Calculated properties

r²SCAN+U and HSE06 gives ZnV2O4 (Cm, No. 8) a strongest infrared line of 439 cm-1, a strongest infrared line's intensity of 772 km/mol, a total infrared intensity of 5895 km/mol and a highest polar longitudinal frequency of 731 cm-1.
r²SCAN+U gives CrSnO4 (P2_1/c, No. 14) (at 600 K) a median free path (heat carriers) of 23 nm, a median speed (heat carriers) of 3.8 km/s and a median lifetime (heat carriers) of 5.3 ps.